| compound | system | functional | remark | result |
|---|---|---|---|---|
| gaseous SiF2(NH3) | name: amminedifluorosilicon | binary-encounter-Bethe (BEB) theory on Hartree-Fock orbitals with an ωB97M-V threshold | this method missed its lab check | σ_max (total electron-impact ionization) 7.55 Å² |
| gaseous AsMe2(OSiMe3) | name: dimethyl(trimethylsiloxy)arsine | binary-encounter-Bethe (BEB) theory on Hartree-Fock orbitals with an ωB97M-V threshold | this method missed its lab check | σ_max (total electron-impact ionization) 22.4 Å² |
| gaseous TiCl2(NMe2) | name: dichloro(dimethylamido)titanium | binary-encounter-Bethe (BEB) theory on G0W0 levels//ωB97X-D3(BJ) | not checked against measurements | σ_max (total electron-impact ionization) 18.9 Å²; electron energy at the ionization cross section maximum 72 eV |
| gaseous SiEtF3 | name: ethyltrifluorosilane | binary-encounter-Bethe (BEB) theory on Hartree-Fock orbitals with an ωB97M-V threshold | this method missed its lab check | σ_max (total electron-impact ionization) 9.79 Å² |
| gaseous AsI2 | name: arsenic diiodide | binary-encounter-Bethe (BEB) theory on Hartree-Fock orbitals with an ωB97M-V threshold | this method missed its lab check | σ_max (total electron-impact ionization) 14.4 Å² |
| gaseous PMe2(OSiMe3) | name: dimethyl(trimethylsiloxy)phosphine | binary-encounter-Bethe (BEB) theory on Hartree-Fock orbitals with an ωB97M-V threshold | this method missed its lab check | σ_max (total electron-impact ionization) 22.1 Å² |
| gaseous SnMe(NMe2) | name: (dimethylamido)(methyl)tin | binary-encounter-Bethe (BEB) theory on G0W0 levels//ωB97X-D3(BJ) | this method missed its lab check | σ_max (total electron-impact ionization) 16.8 Å² |
| gaseous ZnH(SiH3) | name: hydrido(silyl)zinc | binary-encounter-Bethe (BEB) theory on G0W0 levels//ωB97X-D3(BJ) | this method missed its lab check | σ_max (total electron-impact ionization) 8.25 Å² |
| gaseous MgCp(SMe) | name: (cyclopentadienyl)(methanethiolato)magnesium | binary-encounter-Bethe (BEB) theory on G0W0 levels//ωB97X-D3(BJ) | this method missed its lab check | σ_max (total electron-impact ionization) 22.2 Å² |
| gaseous BMe2(OMe) | name: methoxydimethylborane | binary-encounter-Bethe (BEB) theory on G0W0 levels//ωB97X-D3(BJ) | this method missed its lab check | σ_max (total electron-impact ionization) 13.0 Å² |
| gaseous RhOBr2 | name: dibromooxorhodium | binary-encounter-Bethe (BEB) theory on G0W0 levels//ωB97X-D3(BJ) | not checked against measurements | σ_max (total electron-impact ionization) 14.8 Å²; electron energy at the ionization cross section maximum 72 eV |
| gaseous Sb(SiMe3)2 | name: bis(trimethylsilyl)antimony | binary-encounter-Bethe (BEB) theory on G0W0 levels//ωB97X-D3(BJ) | this method missed its lab check | σ_max (total electron-impact ionization) 32.6 Å² |
| gaseous SnCl3(acac) | name: (acetylacetonato)trichlorotin | binary-encounter-Bethe (BEB) theory on G0W0 levels//ωB97X-D3(BJ) | this method missed its lab check | σ_max (total electron-impact ionization) 28.6 Å² |
| gaseous MoSCl | name: chlorosulfidomolybdenum | binary-encounter-Bethe (BEB) theory on G0W0 levels//ωB97X-D3(BJ) | not checked against measurements | σ_max (total electron-impact ionization) 12.9 Å²; electron energy at the ionization cross section maximum 64 eV |
| gaseous TaF4(SMe) | name: tetrafluoro(methanethiolato)tantalum | binary-encounter-Bethe (BEB) theory on G0W0 levels//ωB97X-D3(BJ) | not checked against measurements | σ_max (total electron-impact ionization) 14.8 Å²; electron energy at the ionization cross section maximum 92 eV |
| gaseous Ge(OMe)3 | name: trimethoxogermanium | binary-encounter-Bethe (BEB) theory on Hartree-Fock orbitals with an ωB97M-V threshold | this method missed its lab check | σ_max (total electron-impact ionization) 15.4 Å² |
| gaseous SnCl4(OH2) | name: aquatetrachlorotin | binary-encounter-Bethe (BEB) theory on Hartree-Fock orbitals with an ωB97M-V threshold | this method missed its lab check | σ_max (total electron-impact ionization) 17.3 Å² |
| gaseous HfH2Cl | name: chlorodihydridohafnium | binary-encounter-Bethe (BEB) theory on G0W0 levels//ωB97X-D3(BJ) | not checked against measurements | σ_max (total electron-impact ionization) 9.57 Å²; electron energy at the ionization cross section maximum 62 eV |
| gaseous BiPh3 | name: triphenylbismuth | binary-encounter-Bethe (BEB) theory on G0W0 levels//ωB97X-D3(BJ) | this method missed its lab check | σ_max (total electron-impact ionization) 48.3 Å² |
| gaseous TeMe(NHMe) | name: methyl(methylamido)tellurium | binary-encounter-Bethe (BEB) theory on Hartree-Fock orbitals with an ωB97M-V threshold | this method missed its lab check | σ_max (total electron-impact ionization) 13.3 Å² |
| gaseous COI2 | name: diiodooxocarbon | binary-encounter-Bethe (BEB) theory on G0W0 levels//ωB97X-D3(BJ) | this method missed its lab check | σ_max (total electron-impact ionization) 13.5 Å² |
| gaseous ZnCl2(thf) | name: dichloro(tetrahydrofuran)zinc | binary-encounter-Bethe (BEB) theory on G0W0 levels//ωB97X-D3(BJ) | this method missed its lab check | σ_max (total electron-impact ionization) 21.2 Å² |
| gaseous BeO | name: beryllium monoxide | binary-encounter-Bethe (BEB) theory on G0W0 levels//ωB97X-D3(BJ) | this method missed its lab check | σ_max (total electron-impact ionization) 4.53 Å² |
| gaseous Cu(acac)(py) | name: (acetylacetonato)(pyridine)copper | binary-encounter-Bethe (BEB) theory on G0W0 levels//ωB97X-D3(BJ) | not checked against measurements | σ_max (total electron-impact ionization) 34.4 Å²; electron energy at the ionization cross section maximum 82 eV |
| gaseous CBr2I2 | name: dibromodiiodomethane | binary-encounter-Bethe (BEB) theory on G0W0 levels//ωB97X-D3(BJ) | this method missed its lab check | σ_max (total electron-impact ionization) 21.5 Å² |
| gaseous Nb(OH)4 | name: tetrahydroxoniobium | binary-encounter-Bethe (BEB) theory on G0W0 levels//ωB97X-D3(BJ) | not checked against measurements | σ_max (total electron-impact ionization) 13.7 Å²; electron energy at the ionization cross section maximum 87 eV |
| gaseous GeH3(iBu) | name: isobutylgermane | binary-encounter-Bethe (BEB) theory on Hartree-Fock orbitals with an ωB97M-V threshold | this method missed its lab check | σ_max (total electron-impact ionization) 15.1 Å² |
| gaseous InCl3 | name: indium trichloride | binary-encounter-Bethe (BEB) theory on Hartree-Fock orbitals with an ωB97M-V threshold | this method missed its lab check | σ_max (total electron-impact ionization) 12.4 Å² |
| gaseous BMe(NEt2) | name: (diethylamido)(methyl)boron | binary-encounter-Bethe (BEB) theory on G0W0 levels//ωB97X-D3(BJ) | this method missed its lab check | σ_max (total electron-impact ionization) 19.5 Å² |
| gaseous Sb(OEt)3 | name: triethoxoantimony | binary-encounter-Bethe (BEB) theory on G0W0 levels//ωB97X-D3(BJ) | this method missed its lab check | σ_max (total electron-impact ionization) 27.3 Å² |
| gaseous AlMe(NHMe) | name: methyl(methylamido)aluminium | binary-encounter-Bethe (BEB) theory on G0W0 levels//ωB97X-D3(BJ) | this method missed its lab check | σ_max (total electron-impact ionization) 12.6 Å² |
| gaseous TeCl2 | name: tellurium dichloride | binary-encounter-Bethe (BEB) theory on Hartree-Fock orbitals with an ωB97M-V threshold | this method missed its lab check | σ_max (total electron-impact ionization) 11.0 Å² |